Simulation summary

r2SCAN gives vacancy-mediated migration of bismuth in cubic ScAl (Pm-3m, No. 221) (substitutional on the Al site, paired with V_Al) a net Bader charge of the Bi atom in the transition state of -1.61 e, a magnetic moment of Bi at the transition state of 0 μB, a defect relaxation volume in the saddle-point configuration of 20.9 Å3, a minimum Bi-Sc distance at the transition state of 2.95 Å and a minimum Bi-Al distance at the transition state of 3.37 Å.
r2SCAN predicts that a substitutional bismuth impurity at the tungsten site in tetragonal W2N (I41/amd, No. 141) has a Bi Bader charge of 0.44 e, an atomic magnetic moment of bismuth of 0 μB, a relaxation volume of 11.6 Å3, a shortest Bi-N interatomic distance of 2.39 Å and a shortest Bi-W interatomic distance of 2.79 Å.
r2SCAN gives an additional bismuth atom in the amorphous TaB2 matrix (largest-void insertion with ionic relaxation, mean of the per-site values) (remark: a learned potential made the glass) a Bader partial charge of bismuth at the transition state of the lowest-activation-energy hop of -0.01 e, an atomic volume of Bi from Bader analysis, saddle point of the easiest hop of 20.2 Å3, a Bi magnetic moment at the saddle point of the easiest hop of 0 μB and a d_min(Bi–X), X = any atom, at the lowest-energy-barrier saddle point of 2.22 Å.
r2SCAN gives Bi on W's site in W (Im-3m) a Bi Bader charge of -0.25 e, an atomic magnetic moment of bismuth of 0 μB, a relaxation volume of 6.6 Å3 and a shortest Bi-W interatomic distance of 2.83 Å.
r2SCAN predicts that an extra Bi atom in porous organosilicate glass (SiCOH) with two methyl groups to three Si (for q = +1, averaged over cells with only the lowest-energy site of each counted) (remark: the glass is a bond-switching model) has a net Bader charge of Bi of 1.15 e and a M_tot of 0.7 μB.
r2SCAN predicts that vacancy-mediated migration of bismuth in orthorhombic TiSi2 (Cmcm, No. 63) (replacing silicon, paired with a silicon vacancy, with a < c < b) has a net atomic charge of Bi from Bader analysis, lowest-energy state of -0.73 e, a magnetic moment of the bismuth atom in the minimum-energy configuration of 0 μB, a ground-state relaxation volume of 10.2 Å3, a shortest Bi–Si interatomic distance in the most stable configuration of 2.63 Å and a shortest Bi–Ti interatomic distance in the most stable configuration of 2.65 Å.